First-principles data

HSE gives oxygen vacancy with incorporated nitrogen near the interface between amorphous Al2O3 and the amorphous InGa3Zn2O8 beneath it (0.8 Å into the amorphous InGa3Zn2O8 from interface 2) (remark: one site in one model) a spin-only total magnetic moment of the supercell, charge state +1 of 0.00 μB, a nearest-neighbor distance of the N atom, to O, charge state +1 of 1.544 Å and an IAO-based partial atomic charge on N at total charge +1 of -0.58 e.

HSE predicts that oxygen vacancy with incorporated hydrogen near the interface between amorphous Al2O3 and the amorphous InGaZnO4 beneath it (1.2 Å into the amorphous Al2O3 from interface 1) (remark: one site in one model; the passivant doesn't stay bonded at the defect) has a spin-only total magnetic moment of the supercell, charge state +3 of 0.00 μB, a nearest-neighbor distance of the H atom, to O, charge state +3 of 0.964 Å and an IAO-based partial atomic charge on H at total charge +3 of 0.39 e.

HSE gives missing O atom near the interface of an Al2O3 film on GaN(0001) (3.1 Å into the amorphous Al2O3 from interface 1, the Ga face, (0001), of GaN against Al2O3, at a site bonded to 3 Al) (remark: one site in one model) a spin-only total magnetic moment of the supercell, charge state +1 of 1 μB, a d_min(Al–Al) across the vacancy, q = +1 of 3.31 Å and a Hirshfeld spin moment of the Al atom carrying the most spin, charge state +1 of 0.38 μB.

rev-vdW-DF2 on r²SCAN+rVV10 geometries predicts that one NO molecule on free-standing monolayer h-BN with a triangular nine-atom hole (six B and three N) whose 9 rim atoms each carry one H (at the transition state for passing through) has a total spin magnetic moment of 1 μB.

HSE predicts that near-interface V_O for SiO2 on the polar c-plane faces of 4H-SiC (0.9 Å into the amorphous SiO2 from interface 1, the Si face, (0001), of 4H-SiC against SiO2, at a site bonded to 2 Si) (remark: one site in one model) has a spin-only total magnetic moment of the supercell, charge state 0 of 0.00 μB and a d_min(Si–Si) across the vacancy, q = 0 of 2.61 Å.

HSE predicts that substitutional defect Cl_O in an unsupported SnO sheet one monolayer thick (remark: the same atoms are lower as another defect; such sites, shapes and spins missed their lab check) has a total magnetic moment (spin only) in charge state +1 of 0.0 μB, a nearest-neighbor Cl–Sn distance in charge state +1 of 2.57 Å, an elevation of the chlorine atom above the sheet's outer plane of atoms with charge +1 of 0.55 Å, a Bader charge of Cl for the defect in charge state +1 of -0.70 e, a total magnetic moment (spin only) in charge state 0 of 1 μB and a nearest-neighbor Cl–Sn distance in charge state 0 of 2.59 Å.

HSE gives an O vacancy with extra NH, near the a-SiO2/a-InGaZnO4 interface (1.3 Å into the amorphous InGaZnO4 from interface 1) (remark: one site in one model) a spin-only total magnetic moment of the supercell, charge state +1 of 1 μB and a Hirshfeld spin moment of the N atom carrying the most spin, charge state +1 of 0.81 μB.

HSE gives Si substituting for Mo in free-standing monolayer 2H-MoS2 (remark: the spin is unsure; such sites, shapes and spins missed their lab check) a total magnetic moment (spin only) in charge state +1 of 3 μB and a total magnetic moment (spin only) in charge state 0 of 2 μB.

HSE gives SH on Se's site in free-standing monolayer 2H-WSe2 (remark: such sites, shapes and spins missed their lab check) a total magnetic moment (spin only) in charge state +1 of 0.0 μB and a total magnetic moment (spin only) in charge state 0 of 1 μB.

HSE gives Re substituting for Mo in free-standing monolayer 2H-MoSe2 (remark: such sites, shapes and spins missed their lab check) a total magnetic moment (spin only) in charge state +1 of 0.0 μB, a nearest-neighbor Re–Se distance in charge state +1 of 2.49 Å, a Bader charge of Re for the defect in charge state +1 of 0.67 e, a total magnetic moment (spin only) in charge state 0 of 1 μB, a nearest-neighbor Re–Se distance in charge state 0 of 2.46 Å and a Bader charge of Re for the defect in charge state 0 of 0.71 e.

HSE predicts that an O vacancy near the interface of orthorhombic Hf0.5Zr0.5O2(100) on amorphous SiO2 (4.5 Å into the orthorhombic Hf0.5Zr0.5O2 from interface 2, at a site bonded to 1 Hf + 2 Zr) (remark: one site in one model) has a spin-only total magnetic moment of the supercell, charge state +2 of 0.00 μB and a shortest Hf-Zr distance across the vacancy in charge state +2 of 3.80 Å.

HSE predicts that a vacancy of Mo beside an adatom of H in free-standing monolayer 2H-MoTe2 (remark: the same atoms are lower as another defect; may be a broken-symmetry spin state; such sites, shapes and spins missed their lab check) has a total magnetic moment (spin only) in charge state -2 of 1 μB.

HSE gives P on Se's site in free-standing monolayer 1T-HfSe2 (remark: a carrier spreads over the cell; such sites, shapes and spins missed their lab check) a total magnetic moment (spin only) in charge state 0 of 1 μB, a nearest-neighbor P–Hf distance in charge state 0 of 2.51 Å and a Bader charge of P for the defect in charge state 0 of -1.30 e.

HSE predicts that a V_Se+V_Se pair on adjacent sites of one surface sublayer in unsupported monolayer 1T-SnSe2 (remark: such sites, shapes and spins missed their lab check) has a total magnetic moment (spin only) in charge state +2 of 0.0 μB, a total magnetic moment (spin only) in charge state 0 of 0.0 μB, a total magnetic moment (spin only) in charge state -1 of 1 μB and a total magnetic moment (spin only) in charge state -2 of 0.0 μB.

HSE predicts that a Si dangling bond (backed by two N and one O) with added O near the interface of SiO2 on Si3N4 (0.7 Å into the amorphous Si3N4 from interface 2) (remark: one site in one model) has a spin-only total magnetic moment of the supercell, charge state 0 of 1 μB, a nearest-neighbor distance of the O atom, to Si, charge state 0 of 1.631 Å, an IAO-based partial atomic charge on O at total charge 0 of -0.52 e and a Hirshfeld spin moment of the O atom carrying the most spin, charge state 0 of 0.79 μB.

HSE predicts that an O vacancy with added N near the interface of amorphous HfO2 on amorphous In3GaZn2O8 (6.4 Å into the amorphous In3GaZn2O8 from interface 1) (remark: one site in one model) has a spin-only total magnetic moment of the supercell, charge state +3 of 2 μB, a nearest-neighbor distance of the N atom, to O, charge state +3 of 1.231 Å, an IAO-based partial atomic charge on N at total charge +3 of -0.15 e and a Hirshfeld spin moment of the N atom carrying the most spin, charge state +3 of 0.94 μB.

r²SCAN predicts that the Ru interstitial defect in hydrogenated amorphous silicon nitride with excess Si (SiN:H, 13 at.% H) (charge -1, mean over cells' lowest sites) (remark: the glass is a bond-switching model) has a total magnetic moment of 1 μB.

HSE predicts that a freestanding buckled arsenene monolayer with one adsorbed Pt atom (remark: the same atoms are lower as another defect; such sites, shapes and spins missed their lab check) has a total magnetic moment (spin only) in charge state +1 of 1 μB, a nearest-neighbor Pt–As distance in charge state +1 of 2.38 Å, an elevation of the platinum atom above the sheet's outer plane of atoms with charge +1 of 1.41 Å, a Bader charge of Pt for the defect in charge state +1 of -0.21 e, a total magnetic moment (spin only) in charge state 0 of 0.0 μB and a nearest-neighbor Pt–As distance in charge state 0 of 2.32 Å.

HSE gives N_O with added H near the a-Al2O3/a-InGaZn4O7 interface (6.4 Å into the amorphous InGaZn4O7 from interface 1) (remark: one site in one model) a spin-only total magnetic moment of the supercell, charge state +2 of 0.00 μB.

HSE predicts that Y_Hf defect in a free-standing 1T-HfS2 monolayer (remark: such sites, shapes and spins missed their lab check) has a total magnetic moment (spin only) in charge state +1 of 0.0 μB, a nearest-neighbor Y–S distance in charge state +1 of 2.63 Å, a Bader charge of Y for the defect in charge state +1 of 1.99 e, a total magnetic moment (spin only) in charge state -1 of 0.0 μB, a nearest-neighbor Y–S distance in charge state -1 of 2.69 Å and a Bader charge of Y for the defect in charge state -1 of 2.00 e.